Computed values

[HSEsol] rhombohedral LiErSe2 (R-3m), (0001)-plane biaxial strain: -1.2%: net magnetic moment = 0.8 μB/atom
[r2SCAN] MnVAsBi (P3m1): net magnetic moment = 1.2 μB/atom
[optB86b-vdW] trigonal Cu3Co2Ni (P-3m1): net magnetic moment = 0.5 μB/atom
[LDA] CrCl3 (chromium trichloride), free-standing 2D crystal, biaxial in-plane strain ε = +1.5%: net magnetic moment = 0.8 μB/atom
[PBE] BaMnO3 (P63cm): net magnetic moment = 0.6 μB/atom
[PBE] orthorhombic ordered SrMnSi0.5Ge0.5 (Pmm2): net magnetic moment = 1.2 μB/atom
[WC] rock-salt nickel monoxide, (001)-plane biaxial strain: -1.2% (remark: not the ground state; doubtful): net magnetic moment = 0.8 μB/atom
[SCAN] NiAs-type chromium monotelluride, +1% axial strain in the [11-20] direction: net magnetic moment = 2.0 μB/atom; vs measured: unstrained CrTe (P63/mmc): saturation moment per atom 1.2 μB
[vdW-DF] monoclinic Fe2CoNiB4 (Pm), (001)-plane biaxial strain: +2%: net magnetic moment = 0.1 μB/atom
[LAK] cubic perovskite lanthanum orthoferrite: net magnetic moment = 1.0 μB/atom; vs measured: LaFeO3 (orthorhombic perovskite, Pnma): saturation moment per atom 0.0088 μB (single crystal, in a saturating field, weak ferromagnetic moment of canted antiferromagnet)
[PBE] tetragonal CeMgBiSb (P4/nmm): net magnetic moment = 0.4 μB/atom
[PBE] rhombohedral K4Ni7Ge2 (R-3m): net magnetic moment = 0.1 μB/atom